[r²SCAN-D4//ωB97X-D3(BJ)] the reactant complex of the gas-phase oxidative addition Ir(hfac)(CO) + N2H4 → Ir(hfac)(NH2)2(CO), singlet; hfac: hexafluoroacetylacetonate (remark: not checked against measurements): ΔH_298 with respect to the isolated reactants = -237.7 kJ/mol
[r²SCAN-D4//ωB97X-D3(BJ)] encounter complex in the gas-phase protolytic reaction of SnCl2 with CH3CH2OH yielding Sn(CH3CH2O)Cl and HCl, singlet (remark: not checked against measurements): ΔH_298 with respect to the isolated reactants = -78.6 kJ/mol
[ωB97M-V//ωB97X-D3(BJ)] encounter complex in the gas-phase protolytic reaction of W(OH)2Cl4 with H2O yielding W(OH)3Cl3 and HCl, singlet (remark: not checked against measurements): ΔH_298 with respect to the isolated reactants = -49.6 kJ/mol
[PW6B95-D3(BJ)//ωB97X-D3(BJ)] an intermediate of the gas-phase ligand exchange TaH2Cl3 + BH3 → TaH3Cl2 + BH2Cl, singlet, with both the old and the new bonds (remark: not checked against measurements): ΔH_298 with respect to the isolated reactants = -97.2 kJ/mol
[r²SCAN-D4//ωB97X-D3(BJ)] the reactant complex of the gas-phase ligand exchange YCl3 + AlH(CH3)2 → YHCl2 + Al(CH3)2Cl, singlet (remark: not checked against measurements): ΔH_298 with respect to the isolated reactants = -140.1 kJ/mol
[r²SCAN-D4//ωB97X-D3(BJ)] encounter complex in the gas-phase protolytic reaction of Ga(CH3)F2 with HF yielding GaF3 and CH4, singlet (remark: not checked against measurements): ΔH_298 with respect to the isolated reactants = -53.5 kJ/mol
[PW6B95-D3(BJ)//ωB97X-D3(BJ)] encounter complex in the gas-phase protolytic reaction of WBr2F3 with HF yielding WBrF4 and HBr, doublet (remark: not checked against measurements; strong spin-orbit coupling is left out): ΔH_298 with respect to the isolated reactants = -41.7 kJ/mol
[ωB97M-V//ωB97X-D3(BJ)] pre-reaction complex of the gas-phase protolysis ZrF4 + CH3CH(CH3)OH → Zr(CH3CH(CH3)O)F3 + HF, singlet (remark: not checked against measurements): ΔH_298 with respect to the isolated reactants = -89.8 kJ/mol